DFT results

formula, space group, case, functional, remark, result
Sn2Pb5Se6Te, No. 1, "neutral missing Pb atom (site 1 of 5), 28 atoms/cell", PBEsol, -, average displacement of first-nearest-neighbor atoms away from the defect site 0.088 Å; maximum host-atom displacement 0.284 Å
WTa5CN5, No. 6, "neutral missing N atom (site 1 of 5), 24 atoms/cell", r2SCAN, -, average displacement of first-nearest-neighbor atoms away from the defect site 0.004 Å; maximum host-atom displacement 0.145 Å
Al3InAs4, No. 115, "neutral missing As atom (site 5 of 5), 32 atoms/cell", r2SCAN, -, average displacement of first-nearest-neighbor atoms away from the defect site -0.131 Å; maximum host-atom displacement 0.906 Å
AlB3N4, No. 215, "neutral missing B atom, 32 atoms/cell", HSE06, -, average displacement of first-nearest-neighbor atoms away from the defect site 0.258 Å; maximum host-atom displacement 0.274 Å
ZnCd2SSe2, No. 156, "neutral missing Se atom (site 2 of 4), 36 atoms/cell", r2SCAN, -, average displacement of first-nearest-neighbor atoms away from the defect site -0.539 Å; maximum host-atom displacement 0.665 Å
Zr5S8, No. 12, "neutral missing Zr atom (site 1 of 3), 26 atoms/cell", r2SCAN, -, average displacement of first-nearest-neighbor atoms away from the defect site 0.036 Å; maximum host-atom displacement 0.127 Å
pinchite (Hg5O4Cl2), -, "neutral missing Hg atom (site 3 of 3), 44 atoms/cell", r2SCAN, -, average displacement of first-nearest-neighbor atoms away from the defect site 0.156 Å; maximum host-atom displacement 0.396 Å
BiCaBaBr, No. 166, "neutral missing Bi atom, 32 atoms/cell", r2SCAN, -, average displacement of first-nearest-neighbor atoms away from the defect site -0.112 Å; maximum host-atom displacement 0.156 Å
Zr2La2O5Te2, No. 139, "neutral missing O atom (2-fold site), 33 atoms/cell", r2SCAN, -, average displacement of first-nearest-neighbor atoms away from the defect site -0.129 Å; maximum host-atom displacement 0.129 Å
InZnTi4N2, No. 187, "neutral Ti-on-In antisite defect, 32 atoms/cell", r2SCAN, -, average displacement of first-nearest-neighbor atoms away from the defect site -0.006 Å; maximum host-atom displacement 0.032 Å
AlGaP2, No. 5, "neutral missing Al atom (site 1 of 4), 32 atoms/cell", r2SCAN, -, average displacement of first-nearest-neighbor atoms away from the defect site -0.012 Å; maximum host-atom displacement 0.066 Å
Al4CuNi, No. 164, "neutral missing Al atom (12-fold site), 24 atoms/cell", r2SCAN, -, average displacement of first-nearest-neighbor atoms away from the defect site -0.009 Å; maximum host-atom displacement 0.038 Å
Mg2Ge, No. 157, "neutral missing Ge atom (site 2 of 2), 27 atoms/cell", r2SCAN, -, average displacement of first-nearest-neighbor atoms away from the defect site 0.043 Å; maximum host-atom displacement 0.364 Å
Cd2Hg2SeTe3, Pmm2, "neutral Te vacancy (site 2 of 2), 32-atom cell", HSE06, -, average displacement of first-nearest-neighbor atoms away from the defect site -0.095 Å; maximum host-atom displacement 0.996 Å
Al2WTi4C3, No. 160, "neutral W-on-Ti antisite defect (site 3 of 4), 40 atoms/cell", r2SCAN, -, average displacement of first-nearest-neighbor atoms away from the defect site -0.008 Å; maximum host-atom displacement 0.035 Å
Al2B4N3P3, No. 21, "neutral missing N atom (next to 2 B), 48 atoms/cell", r2SCAN, doubtful: a label or description may not fit the structure that was computed, average displacement of first-nearest-neighbor atoms away from the defect site 0.380 Å
Ti6GaSi, P-6m2, "neutral Ga-on-Ti antisite (site 1 of 2), 24-atom cell", r2SCAN, -, average displacement of first-nearest-neighbor atoms away from the defect site -0.016 Å; maximum host-atom displacement 0.147 Å
Ni2PtMo, No. 62, "neutral missing Ni atom (site 1 of 2), 32 atoms/cell", r2SCAN, -, average displacement of first-nearest-neighbor atoms away from the defect site -0.025 Å; maximum host-atom displacement 0.042 Å
BiSO, No. 139, "neutral missing O atom, 30 atoms/cell", r2SCAN, -, average displacement of first-nearest-neighbor atoms away from the defect site -0.006 Å; maximum host-atom displacement 0.058 Å
WMoRh2, Pmm2, "neutral Mo vacancy, 32-atom cell", r2SCAN, -, average displacement of first-nearest-neighbor atoms away from the defect site -0.033 Å; maximum host-atom displacement 0.073 Å
Al2In2NP3, No. 25, "neutral N-on-P antisite defect (site 1 of 2), 32 atoms/cell", r2SCAN, -, average displacement of first-nearest-neighbor atoms away from the defect site -0.309 Å; maximum host-atom displacement 0.346 Å
In2Cu2NiRhZr2, No. 115, "neutral Ni-on-Cu antisite defect (site 1 of 2), 32 atoms/cell", r2SCAN, -, average displacement of first-nearest-neighbor atoms away from the defect site -0.017 Å; maximum host-atom displacement 0.034 Å
SrMgPd5P2, P4/mmm, "neutral Mg-on-P antisite, 36-atom cell", r2SCAN, -, average displacement of first-nearest-neighbor atoms away from the defect site 0.140 Å; maximum host-atom displacement 0.187 Å
ScZnCrO4, Imma, "neutral Zn vacancy, 28-atom cell", r2SCAN, -, average displacement of first-nearest-neighbor atoms away from the defect site 0.130 Å; maximum host-atom displacement 0.151 Å
Zn8AgMg3, No. 156, "neutral missing Mg atom (next to 3 Ag, 1 Mg and 12 Zn), 36 atoms/cell", r2SCAN, -, average displacement of first-nearest-neighbor atoms away from the defect site -0.027 Å; maximum host-atom displacement 0.111 Å
MnNbAs, No. 189, "neutral Mn-on-As antisite defect (next to 3 Mn and 6 Nb), 27 atoms/cell", r2SCAN, not the ground state; doubtful, average displacement of first-nearest-neighbor atoms away from the defect site -0.021 Å; maximum host-atom displacement 0.072 Å
In4Ga3P6As, Imm2, "neutral In vacancy (site 2 of 4), 28-atom cell", r2SCAN, -, average displacement of first-nearest-neighbor atoms away from the defect site -0.139 Å; maximum host-atom displacement 0.142 Å
C15 Ir2Sc, -, "neutral missing Sc atom, 24 atoms/cell", r2SCAN, -, average displacement of first-nearest-neighbor atoms away from the defect site -0.047 Å; maximum host-atom displacement 0.327 Å
Cu2Mg2Ca3P4, No. 164, "neutral Cu-on-P antisite defect (7-fold site), 33 atoms/cell", r2SCAN, -, average displacement of first-nearest-neighbor atoms away from the defect site 0.070 Å; maximum host-atom displacement 0.554 Å
Zr2TiS6, P-3m1, "neutral Zr vacancy, 36-atom cell", r²SCAN+D3(BJ), -, average displacement of first-nearest-neighbor atoms away from the defect site -0.030 Å; maximum host-atom displacement 0.089 Å
PtSTe, No. 12, "neutral S-on-Pt antisite defect, 36 atoms/cell", r²SCAN+rVV10, -, average displacement of first-nearest-neighbor atoms away from the defect site 0.102 Å; maximum host-atom displacement 0.203 Å
Cr3WMo2C6, P3m1, "neutral C vacancy (site 2 of 6), 48-atom cell", r2SCAN, -, average displacement of first-nearest-neighbor atoms away from the defect site 0.014 Å; maximum host-atom displacement 0.033 Å